| formula | system | theory | remark | result |
|---|---|---|---|---|
| Al$_{0.25}$Ga$_{0.75}$As coherently grown on (001)-oriented GaAs | As atom (bonded to 1 Al at 2.42 Å and 3 Ga at 2.45 to 2.49 Å; 4.1 Å from the defect's centre; 4.9 Å into the Al0.25Ga0.75As from the interface) at Ga on As's site (charge -2; 5.0 Å into the Al0.25Ga0.75As from the interface) in a stack | HSE06 ΔSCF | atoms' shifts narrowly missed their lab check; one small model of the interface; the alloy is an ordered stand-in; includes this model's interface dipole | As 3d core-level shift relative to the mean binding energy inside defect-free GaAs -0.67 eV |
| sphalerite-type cadmium telluride | indium-arsenic pair (In$_{\mathrm{Cd}}$–As$_{\mathrm{Te}}$), charge 0, atom: As with 1 In at 2.59 Å and 3 Cd at 2.62 to 2.63 Å, part of the defect | PBEsol ΔSCF on r²SCAN geometries | such values missed their lab check | As 3d BE shift referenced to the arsenic-on-tellurium defect with charge -1 0.59 eV |